Calculated properties

reaction Ir(EtCp)(chd)* → Ir(EtCp)* + chd* on Ir(111) precovered with 7.4 O per nm², 1.61 nm² cell, chd: 1,3-cyclohexadiene by harmonic transition-state theory on RPBE//rev-vdW-DF2 (remark: includes a transfer of charge that depends on the cell, and is probably overstated; an adsorbed state may be short-lived; DFT didn't follow the whole path; may be too fast, as any rise to the separated fragments isn't counted; the reactant is unbound in this method, so this means little) => log10(kf/s⁻¹) at 200 °C -9.2, log10(kf/s⁻¹) at 300 °C -5.4, log10(kf/s⁻¹) at 400 °C -2.8
elementary step Al(CH3)3(ads) + ZrCl4(ads) → Al(CH3)3Cl(ads) + ZrCl3(ads) on Al-terminated D0_23 ZrAl3(110) by harmonic transition-state theory on RPBE//rev-vdW-DF2 => 200 °C forward rate constant per site at unit coverages, log10(k/s⁻¹) -3.1, 300 °C forward rate constant per site at unit coverages, log10(k/s⁻¹) -0.1, 400 °C forward rate constant per site at unit coverages, log10(k/s⁻¹) 2.0, base-10 logarithm of the per-site reverse rate constant in s⁻¹ at 300 °C and unit coverages 4.6
cleavage of hydrogen from surface-bound HCN, with CN and H both staying adsorbed, on NiAl(100) terminated by aluminum by harmonic transition-state theory on optB88-vdW//rev-vdW-DF2 (remark: the same calculation in rev-vdW-DF2 missed its lab check on barriers) => log10(kf/s⁻¹) at 200 °C 1.7, log10(kf/s⁻¹) at 300 °C 3.8, log10(kf/s⁻¹) at 400 °C 5.4, base-10 logarithm of the per-site reverse rate constant in s⁻¹ at 300 °C and unit coverages 4.2, log10 of the reactive sticking probability at 300 °C 0.0
dissociation of adsorbed CoF2 into adsorbed CoF and F on the Co/Si-terminated CoSi2(110) surface by harmonic transition-state theory on optB88-vdW//rev-vdW-DF2 (remark: the same calculation in rev-vdW-DF2 missed its lab check on barriers) => log10(kf/s⁻¹) at 200 °C 8.0, log10(kf/s⁻¹) at 300 °C 9.0, log10(kf/s⁻¹) at 400 °C 9.7, base-10 logarithm of the per-site reverse rate constant in s⁻¹ at 300 °C and unit coverages -0.1
bond cleavage in Mo(NH2)(PF3)* yielding Mo(NH)(PF3)* and H* on the Mo/N-terminated (001) facet of β-phase Mo2N by harmonic transition-state theory on RPBE//rev-vdW-DF2 => log10(kf/s⁻¹) at 200 °C -2.8, log10(kf/s⁻¹) at 300 °C -0.2, log10(kf/s⁻¹) at 400 °C 1.7
the reaction Al(CH3)2Cl* + RuCl4* → Al(CH3)2Cl2* + RuCl3* on Al/Ru-terminated RuAl(110) by harmonic transition-state theory on r2SCAN+rVV10//rev-vdW-DF2 (remark: the same calculation in rev-vdW-DF2 missed its lab check on barriers; the energy of spin polarization is rev-vdW-DF2's; close to its periodic image, so may depend on the cell's size; only an estimate, as no saddle converged; the slab's lower magnetic state isn't used; further bonds break past the saddle) => 200 °C forward rate constant per site at unit coverages, log10(k/s⁻¹) -2.8, 300 °C forward rate constant per site at unit coverages, log10(k/s⁻¹) 0.0, 400 °C forward rate constant per site at unit coverages, log10(k/s⁻¹) 1.9
the reaction Si3H8* → SiH3SiH2* + SiH3* on Si-terminated TaSi2(10-12) precovered with 7.9 CH3 per nm², 1.53 nm² cell by harmonic transition-state theory on rev-vdW-DF2 (remark: this method missed its lab check on clean surfaces' barriers; the surface itself rearranges; the layer rearranges into a lower form than its reference; an adsorbed state may be short-lived; it may split as it lands; the layer has a lower arrangement that the search missed; counts from the reactant's rearranged layer; the top may be too high, as its layer is in a higher form than the reactant's; further bonds break past the saddle) => log10(kf/s⁻¹) at 200 °C -0.5, log10(kf/s⁻¹) at 300 °C 1.3, log10(kf/s⁻¹) at 400 °C 2.6
the reaction (CH3)2NNH2* → N(CH3)2* + NH2* on Mo(110) precovered with 4.5 N(CH3)2 per nm², 1.12 nm² cell by harmonic transition-state theory on rev-vdW-DF2 (remark: this method missed its lab check on clean surfaces' barriers; the layer rearranges into a higher form than its reference, and a lower one may exist; only an estimate, as no saddle converged; may be too fast, as any rise to the separated fragments isn't counted) => log10(kf/s⁻¹) at 200 °C 8.8, log10(kf/s⁻¹) at 300 °C 9.7, log10(kf/s⁻¹) at 400 °C 10.3
surface reaction CCHCH2CHCCH2CH2CO(ads) + O(ads) → CCHCH2CHCCHCH2CO(ads) + OH(ads) on Pt(111) by harmonic transition-state theory on rev-vdW-DF2 (remark: this method missed its lab check on barriers) => 200 °C forward rate constant per site at unit coverages, log10(k/s⁻¹) -0.8, 300 °C forward rate constant per site at unit coverages, log10(k/s⁻¹) 1.7, 400 °C forward rate constant per site at unit coverages, log10(k/s⁻¹) 3.5, base-10 logarithm of the per-site reverse rate constant in s⁻¹ at 300 °C and unit coverages 1.6
Langmuir–Hinshelwood step AlCl(a) + H(a) → Al(a) + HCl(a) on the (100) face of Rh by harmonic transition-state theory on r2SCAN+rVV10//rev-vdW-DF2 (remark: the same calculation in rev-vdW-DF2 missed its lab check on barriers; freeing the products takes more than this barrier; only an estimate, as no saddle converged; a reactant or product has no intact minimum) => 200 °C forward rate constant per site at unit coverages, log10(k/s⁻¹) -8.9, 300 °C forward rate constant per site at unit coverages, log10(k/s⁻¹) -5.1, 400 °C forward rate constant per site at unit coverages, log10(k/s⁻¹) -2.4
CC(O)CC(CF3)O(ads) → CCCC(CF3)O(ads) + O(ads) on Al/Cu-terminated θ-CuAl2(101) by harmonic transition-state theory on rev-vdW-DF2 (remark: this method missed its lab check on barriers; the surface itself rearranges) => log10(kf/s⁻¹) at 200 °C 2.4, log10(kf/s⁻¹) at 300 °C 4.3, log10(kf/s⁻¹) at 400 °C 5.7, base-10 logarithm of the per-site reverse rate constant in s⁻¹ at 300 °C and unit coverages -3.2
the reaction Hf(HBr)(NH)Br* → Hf(NH)Br* + HBr* on Hf/N-terminated HfN(100) by harmonic transition-state theory on r2SCAN+rVV10//rev-vdW-DF2 (remark: the same calculation in rev-vdW-DF2 missed its lab check on barriers; freeing the products takes more than this barrier; a reactant or product has no intact minimum; further bonds break past the saddle) => log10(kf/s⁻¹) at 200 °C 10.4, log10(kf/s⁻¹) at 300 °C 10.7, log10(kf/s⁻¹) at 400 °C 11.0
ring-opening step cyclo[C(CH)CCCHCH]* → CHC(C)CHCHC* on the Al-terminated Ni2Al3(10-11) surface by harmonic transition-state theory on RPBE//rev-vdW-DF2 (remark: the saddle has no imaginary mode on a rigid slab; the barrier may be too low, as DFT didn't follow the whole path) => log10(kf/s⁻¹) at 200 °C -0.9, log10(kf/s⁻¹) at 300 °C 1.6, log10(kf/s⁻¹) at 400 °C 3.3, log10 kr (s⁻¹) for the reverse reaction at 300 °C 5.2
the reaction SiCl* + H* → HCl* + Si* on Ni/Si-terminated NiSi(010) (axes b < a < c) by harmonic transition-state theory on RPBE//rev-vdW-DF2 (remark: only an estimate, as no saddle converged) => 200 °C forward rate constant per site at unit coverages, log10(k/s⁻¹) -3.4, 300 °C forward rate constant per site at unit coverages, log10(k/s⁻¹) -0.4, 400 °C forward rate constant per site at unit coverages, log10(k/s⁻¹) 1.6, base-10 logarithm of the per-site reverse rate constant in s⁻¹ at 300 °C and unit coverages 12.3
Si3H8* + Cl* → SiH3SiH2SiH2* + HCl* step on Si-terminated NiSi2(111) bearing a Cl precoverage of 8.7 atoms per nm², supercell area of 1.15 nm² by harmonic transition-state theory on rev-vdW-DF2 (remark: this method missed its lab check on clean surfaces' barriers; the surface itself rearranges; the layer rearranges into a higher form than its reference, and a lower one may exist; the barrier may be too high, as the path starts above the reactants' lowest state; only an estimate, as no saddle converged) => 200 °C forward rate constant per site at unit coverages, log10(k/s⁻¹) -13.4, 300 °C forward rate constant per site at unit coverages, log10(k/s⁻¹) -9.0, 400 °C forward rate constant per site at unit coverages, log10(k/s⁻¹) -5.9, base-10 logarithm of the per-site reverse rate constant in s⁻¹ at 300 °C and unit coverages -4.2
bond scission step CCHCHCHC* → CCHCHCC* + H* on the Al/Co-terminated (110) facet of CoAl decorated with Al adatoms at 13.2 nm⁻², supercell area of 0.91 nm² by harmonic transition-state theory on RPBE//rev-vdW-DF2 (remark: the surface itself rearranges) => log10(kf/s⁻¹) at 200 °C -1.8, log10(kf/s⁻¹) at 300 °C 0.9, log10(kf/s⁻¹) at 400 °C 2.7, base-10 logarithm of the per-site reverse rate constant in s⁻¹ at 300 °C and unit coverages 3.1
HCHO(ads) → CH2(ads) + O(ads) on Ru(0001) at a CH2CHCH2 precoverage of 2.9 nm⁻², supercell area of 1.02 nm² by harmonic transition-state theory on r2SCAN+rVV10//rev-vdW-DF2 (remark: the same calculation in rev-vdW-DF2 missed its lab check on clean surfaces' barriers) => log10(kf/s⁻¹) at 200 °C 2.2, log10(kf/s⁻¹) at 300 °C 4.1, log10(kf/s⁻¹) at 400 °C 5.5, base-10 logarithm of the per-site reverse rate constant in s⁻¹ at 300 °C and unit coverages -5.7
the reaction Si2H6* → 2 SiH3* on Ru/Si-terminated CsCl-type RuSi(110) precovered with 2.1 tmm per nm², 0.97 nm² cell, tmm: trimethylenemethane by harmonic transition-state theory on RPBE//rev-vdW-DF2 (remark: an adsorbate has partly split; it may split as it lands) => log10(kf/s⁻¹) at 200 °C 4.2, log10(kf/s⁻¹) at 300 °C 5.8, log10(kf/s⁻¹) at 400 °C 7.0
reaction Al(CH3)F* → Al(CH3)* + F* on Al/Rh-terminated RhAl(110) precovered with 6.9 Al(CH3) per nm², supercell area of 1.01 nm² by harmonic transition-state theory on RPBE//rev-vdW-DF2 (remark: the layer rearranges into a higher form than its reference, and a lower one may exist; an adsorbed state may be short-lived; the saddle has no imaginary mode on a rigid slab; the surface itself rearranges) => log10(kf/s⁻¹) at 200 °C -0.5, log10(kf/s⁻¹) at 300 °C 1.9, log10(kf/s⁻¹) at 400 °C 3.7
elementary step Si2Cl6* → SiCl2SiCl3* + Cl* on the F-precovered (5.1 per nm²) Si-terminated IrSi(011) surface, axes b < a < c, supercell area of 1.57 nm² by harmonic transition-state theory on optB88-vdW//rev-vdW-DF2 (remark: the same calculation in rev-vdW-DF2 missed its lab check on clean surfaces' barriers; the saddle has no imaginary mode on a rigid slab; may be too fast, as any rise to the separated fragments isn't counted) => log10(kf/s⁻¹) at 200 °C -4.1, log10(kf/s⁻¹) at 300 °C -1.3, log10(kf/s⁻¹) at 400 °C 0.6, log10 of the reactive uptake coefficient at 300 °C, excluding site blocking by the layer -12.5
Co(CH2CHCH2)(CO)3* → Co(CH2CHCH2)(CO)2* + CO* on Co(0001) by harmonic transition-state theory on optB88-vdW//rev-vdW-DF2 (remark: the same calculation in rev-vdW-DF2 missed its lab check on barriers; a ligand is bound by another atom than usual; it probably has a faster way to split; the saddle is mainly another motion than the bond's breaking) => log10(kf/s⁻¹) at 200 °C 11.1, log10(kf/s⁻¹) at 300 °C 11.4, log10(kf/s⁻¹) at 400 °C 11.6
the reaction SiH3Cl* → SiH2Cl* + H* on Si-terminated PtSi(011) (axes b < a < c) precovered with 17.7 Pt per nm², 1.58 nm² cell by harmonic transition-state theory on RPBE//rev-vdW-DF2 (remark: an adsorbed state may be short-lived; it may split as it lands; the path may rise further; only an estimate, as no saddle converged; further bonds break past the saddle; the reactant is unbound in this method, so this means little) => log10(kf/s⁻¹) at 200 °C 12.2, log10(kf/s⁻¹) at 300 °C 12.2, log10(kf/s⁻¹) at 400 °C 12.2
reaction Al(C2H5)(Cp)* → Al(Cp)* + C2H5* on Al/Ir-terminated IrAl(110) by harmonic transition-state theory on RPBE//rev-vdW-DF2 (remark: an adsorbate's ring lies on the surface, and has nearly left its metal; the barrier may be far too high, as the top wasn't joined to the reactant; no saddle, as the path falls straight to the products) => log10(kf/s⁻¹) at 200 °C 3.5, log10(kf/s⁻¹) at 300 °C 5.3, log10(kf/s⁻¹) at 400 °C 6.6
reaction SiCl* → Cl* + Si* on Si-terminated tetragonal WSi2(112) precovered with 14.5 Si per nm², supercell area of 1.24 nm² by harmonic transition-state theory on optB88-vdW//rev-vdW-DF2 (remark: the same calculation in rev-vdW-DF2 missed its lab check on clean surfaces' barriers; the surface itself rearranges; the layer rearranges into a lower form than its reference; the search may have missed a lower arrangement of the layer) => log10(kf/s⁻¹) at 200 °C 2.0, log10(kf/s⁻¹) at 300 °C 3.8, log10(kf/s⁻¹) at 400 °C 5.1